First-principles data

Formula & Symmetry & Case & Functional & Remark & Energy of substitution [eV] \\
\hline
Sc-Zr-Zn compound ScZr$_{5}$Zn$_{4}$ & P4/mmm, No. 123 & Hg$_\text{Zn}$ (site 1 of 2), 1/16 substitution & PET-OMat-S (machine-learned potential) & - & 0.33 \\
Ge$_{2}$Sb$_{4}$Se$_{3}$Te$_{5}$ & Cm, No. 8 & As$_\text{Te}$ (site 5 of 5), 1/15 substitution & vdW-DF-cx & doubtful: it includes the strain energy of another functional's geometry & 0.28 \\
palladium nickel germanide (PdNiGe) & P4/nmm, No. 129 & Cd$_\text{Ni}$, 1/8 substitution & HSE & - & 2.78 \\
B1 cadmium sulfide & - & Ru$_\text{Cd}$, 1/27 substitution & r²SCAN & doubtful & 1.72 \\